DFT results

Crystal, Symmetry, Method, Result
BaTi4O6, Pmm2, r2SCAN+U, mean Bader charge (Ba) 1.59 e; mean Bader charge (Ti) 1.62 e; mean Bader charge (O) -1.35 e
LaAuSi3, P2/m, DFT (r2SCAN), unscreened plasma energy of free electrons 2.74 eV; least unscreened plasma energy over polarisations 1.80 eV; lowest plasmon 14.73 eV; sunlight absorbed by an opaque piece 45 %; daylight through a 10 nm film 21 %; width of hyperbolic range 0.00 eV